Computed values

compound; space group; theory; remark; result
cubic CrF6NaTl2; Fm-3m; r2SCAN+U; -; "max. phonon frequency 557 cm-1; highest longitudinal-optic mode frequency at the Brillouin zone centre 556 cm-1; ⟨ω_ph⟩ 219 cm-1; first-moment Debye temperature 421 K; largest gap in the phonon spectrum 111 cm-1; zero-point energy correction 40.8 meV per atom"
tetragonal BaGe3Pt; I4mm; DFT-r2SCAN; -; "max. phonon frequency 225 cm-1; ⟨ω_ph⟩ 128 cm-1; first-moment Debye temperature 245 K; largest gap in the phonon spectrum 0 cm-1; zero-point energy correction 23.7 meV per atom; c_V(298 K) 0.219 J g⁻¹ K⁻¹"
PbCl2-type barium bromide chloride; Pnma; r2SCAN+rVV10; -; "max. phonon frequency 189 cm-1; highest longitudinal-optic mode frequency at the Brillouin zone centre 189 cm-1; ⟨ω_ph⟩ 103 cm-1; first-moment Debye temperature 198 K; largest gap in the phonon spectrum 0 cm-1; zero-point energy correction 19.2 meV per atom"
cubic Ca6NbO8; Fm-3m; DFT-r2SCAN; may be too low, without LO-TO splitting; max. phonon frequency 603 cm-1
tetragonal NiO2Rb2; I4/mmm; r2SCAN+U; -; "max. phonon frequency 887 cm-1; highest longitudinal-optic mode frequency at the Brillouin zone centre 887 cm-1; ⟨ω_ph⟩ 210 cm-1; first-moment Debye temperature 402 K; largest gap in the phonon spectrum 439 cm-1; zero-point energy correction 39.0 meV per atom"
cubic AlBa2BiO6; Fm-3m; DFT-r2SCAN; may be too low, without LO-TO splitting; max. phonon frequency 695 cm-1
triclinic O13Sc2Te5; P-1; r2SCAN+rVV10; -; "max. phonon frequency 838 cm-1; highest longitudinal-optic mode frequency at the Brillouin zone centre 838 cm-1; ⟨ω_ph⟩ 343 cm-1; first-moment Debye temperature 658 K; largest gap in the phonon spectrum 29 cm-1; zero-point energy correction 63.7 meV per atom"
monoclinic Ho(CH3ON)2(HCO2)3; C2; DFT-r2SCAN; -; "max. phonon frequency 3560 cm-1; highest longitudinal-optic mode frequency at the Brillouin zone centre 3560 cm-1; ⟨ω_ph⟩ 991 cm-1; first-moment Debye temperature 1901 K; largest gap in the phonon spectrum 1216 cm-1; zero-point energy correction 184.3 meV per atom"
monoclinic MoO4Zr; C2/m; r2SCAN+U; -; "max. phonon frequency 782 cm-1; ⟨ω_ph⟩ 362 cm-1; first-moment Debye temperature 694 K; largest gap in the phonon spectrum 31 cm-1; zero-point energy correction 67.3 meV per atom; c_V(298 K) 0.455 J g⁻¹ K⁻¹"
scheelite-type lanthanum arsenate; -; DFT-r2SCAN; -; "max. phonon frequency 882 cm-1; highest longitudinal-optic mode frequency at the Brillouin zone centre 882 cm-1; ⟨ω_ph⟩ 374 cm-1; first-moment Debye temperature 717 K; largest gap in the phonon spectrum 255 cm-1; zero-point energy correction 69.5 meV per atom"
HfGeS4; Cmc21; r2SCAN+rVV10; -; "max. phonon frequency 521 cm-1; highest longitudinal-optic mode frequency at the Brillouin zone centre 521 cm-1; ⟨ω_ph⟩ 226 cm-1; first-moment Debye temperature 434 K; largest gap in the phonon spectrum 138 cm-1; zero-point energy correction 42.1 meV per atom"
orthorhombic AgCl3Cs2; Pnma; r2SCAN+rVV10; -; "max. phonon frequency 215 cm-1; highest longitudinal-optic mode frequency at the Brillouin zone centre 213 cm-1; ⟨ω_ph⟩ 98 cm-1; first-moment Debye temperature 189 K; largest gap in the phonon spectrum 20 cm-1; zero-point energy correction 18.3 meV per atom"